GGA-PBEsol run on rhombohedral LN (#161), P = 8 GPa finished: K0 = 151 GPa [experiment: LiNbO3 (R3c) at ambient pressure: bulk modulus = 112 GPa]